| Compound | Space group | Theory | Result |
|---|---|---|---|
| O6 U2 Y1 | No. 44 | r²SCAN+U | hole eff. mass (b direction) 6.1 m₀; c-axis hole effective mass 48 m₀ |
| Al1 Ca8 Sn2 | No. 71 | r2SCAN | nearest-neighbour bond length d(Ca–Al) 3.08 angstrom; nearest-neighbour bond length d(Ca–Sn) 3.36 angstrom; Ca–Ca nearest-neighbor distance 3.44 angstrom |